Simulation summary

Q: What does r2SCAN+rVV10 and r2SCAN give for tetragonal Ba2Sr2As2O (space group No. 139)?
A: The Froehlich coupling parameter of the electron polaron is 1.31, the conduction-band polaron binding energy is 32 meV, the e⁻ polaron eff. mass is 0.32 m_0, the hole Fröhlich coupling constant is 1.60, the h⁺ polaron binding energy is 39 meV and the hole effective mass including the polaron correction is 0.52 m_0.